DFT results

bare Ir(111) surface, band of the symmetric Ir-O stretch of OH bonded to two Ir (one mode per cell) at the reacting site before the step OH* → O* + H* (earlier: OH is adsorbed alone), 1.0 nm² cell by PBEsol => average interatomic distance in the bonds that stretch 2.132 angstrom
bare Mo(110), band of the antisymmetric N-C stretch of CH3 bonded to N (mixed with the rock of CH3 bonded to N; one mode per cell) at the reacting site before the step NMe2* → NMe* + CH3* (earlier: NMe2 is adsorbed alone), 1.1 nm² cell by PBEsol => average interatomic distance in the bonds that stretch 1.464 angstrom
bare Ru(0001) surface, band of the symmetric Ru-Si stretch of Si bonded to three Ru (one mode per cell) at the reacting site after the step SiH2* → SiH* + H* (earlier: SiH4 dissociates at its bond to H, then the fragment gives H to the face), 1.0 nm² cell by rev-vdW-DF2 (remark: one H had left the Si atom beforehand, which the equation doesn't show; the product may have lower forms) => average interatomic distance in the bonds that stretch 2.362 angstrom
OH-terminated amorphous InGaZnO<sub>4</sub> (6.9 OH nm⁻²), band of the O-H stretch of hydrogen-bonded OH bonded to Ga and In (one mode per cell) at the reacting site before the step O-SiH2(NHtBu)* + H2O → O-SiH2(OH)* + tBuNH2 (earlier: SiH2(NHtBu)2 binds at O-H and loses NHtBu as tBuNH2), 1.2 nm² cell by rev-vdW-DF2 (remark: one small patch, and a learned potential made the glass) => average interatomic distance in the bonds that stretch 1.007 angstrom
α-cristobalite SiO2(101) with 4.9 single silanols per nm², band of the Si-O stretch of OH bonded to Hf and Si (one mode per cell) at the reacting site after the step O-HfCl3* + glycol → O-HfCl2(OCH2CH2OH)* + HCl (earlier: HfCl4 binds at O-H and loses Cl as HCl), 1.6 nm² cell by rev-vdW-DF2 (remark: the product may have lower forms) => average interatomic distance in the bonds that stretch 1.689 angstrom
(0001)-oriented β-Si<sub>3</sub>N<sub>4</sub> with 6.0 NH<sub>2</sub> and 6.0 NH surface species per nm², band of the C-C stretch of CH bonded to two C (mixed with the bend of CH bonded to two C; the 2nd highest in wavenumber of 3 such; one mode per cell) at the reacting site after the step N-H* + SiPh(OMe)3 → N-SiPh(OMe)2* + MeOH, 1.5 nm² cell by PBEsol (remark: the product may have lower forms) => average interatomic distance in the bonds that stretch 1.402 angstrom
hydroxylated (-111) surface of monoclinic HfO<sub>2</sub> with 2.3 terminal OH/nm² and 2.3 bridging OH/nm², band of the O-H stretch of hydrogen-bonded OH bonded to two Hf (one mode per cell) at the reacting site before the step O-H* + InMe3 → O-InMe2* + CH4, 1.3 nm² cell by r²SCAN+rVV10 => average interatomic distance in the bonds that stretch 0.997 angstrom, Cartesian force constant of the bonded pair projected onto the bond axis 34.0 eV/Å², d(H···O) 1.73 angstrom
otherwise H-covered Si(111), band of the symmetric Si-H stretch of SiH2 bonded to Cl and Si (one mode per cell) at the reacting site after the step SiH2Cl2(g) → SiH2Cl* + Cl* (at two neighbouring top atoms (bare Si and bare Si)), 1.2 nm² cell by rev-vdW-DF2 (remark: the product may have lower forms) => average interatomic distance in the bonds that stretch 1.496 angstrom
bare Co(0001) surface, band of the symmetric Co-Cl stretch of Cl bonded to three Co (mixed with the motion of the slab's own bonds; one mode per cell) at the reacting site after the step MoO2Cl2 → MoO2Cl* + Cl*, 0.8 nm² cell by rev-vdW-DF2 (remark: the product may have lower forms) => average interatomic distance in the bonds that stretch 2.329 angstrom
hydroxylated (-111) face of monoclinic-phase ZrO<sub>2</sub> with bridge-bonded OH at an areal density of 4.5 nm⁻², band of the O-H stretch of OH bonded to Hf and two Zr (one mode per cell) at the reacting site before the step O-HfCl3* + H2O → O-HfCl2(OH)* + HCl (earlier: HfCl4 binds at O-H and loses Cl as HCl), 1.3 nm² cell by r²SCAN+rVV10 => average interatomic distance in the bonds that stretch 0.967 angstrom, Cartesian force constant of the bonded pair projected onto the bond axis 47.0 eV/Å²
NH<sub>2</sub>/H-terminated AlN(10-10) (one NH<sub>2</sub> on each surface Al, one H on each surface N), band of the Al-N stretch of NH2 bonded to Al (the higher in wavenumber of 2 such; one mode per cell) at the reacting site before the step N-H* + MoO2Cl2 → N-MoO2Cl* + HCl, 0.9 nm² cell by rev-vdW-DF2 => average interatomic distance in the bonds that stretch 1.844 angstrom
hydroxylated α-Al<sub>2</sub>O<sub>3</sub>(0001) slab bearing 15.3 bridging OH per square nanometer of surface, band of the Al-O stretch of OH bonded to two Al (3 modes per cell) at the reacting site after the step O-H* + HfBr4 → O-HfBr3* + HBr, 1.4 nm² cell by rev-vdW-DF2 (remark: the product may have lower forms) => average interatomic distance in the bonds that stretch 1.809 angstrom